OFR2 run on tetragonal Mo-Ir-Rh-Ga compound MoIr4Rh2Ga (P4/mmm) finished: energy of formation = -0.31 eV per atom
DFT-LDA run on tetragonal CdHg2Zn2Te5 (cadmium mercury zinc telluride) (I-4m2) (remark: doubtful: it includes the strain energy of another functional's geometry) finished: energy of formation = -0.18 eV per atom
hybrid DFT (HSE06) run on monoclinic GeBiTe3 (P21/m) (remark: doubtful: it includes the strain energy of another functional's geometry) finished: energy of formation = -0.08 eV per atom
vdW-DF3-opt1 run on orthorhombic Y2CuSe (yttrium copper selenide) (Cmcm) (remark: doubtful: it includes the strain energy of another functional's geometry) finished: energy of formation = -1.08 eV per atom